Computed values

Q: What does RPBE on r²SCAN geometries give for amorphous Ta4N5 with one Ta atom replaced by V (mean over sites) (remark: not checked against measurements; a learned potential made the glass; some hops differ from the host atom's; sites were chosen for an easy hop of the host's atom)?
A: The attractive interaction energy with a neighbouring Ta vacancy (negative if repulsive) is -0.29 eV and the Q − Q_self for the vacancy hop, with Ta as the self-diffusing atom (barrier difference less binding) is -0.05 eV.